First-principles data

DFT-r2SCAN gives Ti on Zn's site in MgZn7Se8 in F-43m (an ordered alloy, on the 4b site with 4 Se neighbours at a mean 2.47 Å) a minimum Ti–Se interatomic distance in charge state +1 of 2.51 Å, a Ti off-site displacement, q = +1 of 0.04 Å, a minimum Ti–Se interatomic distance in charge state 0 of 2.59 Å and a Ti off-site displacement, q = 0 of 0.01 Å.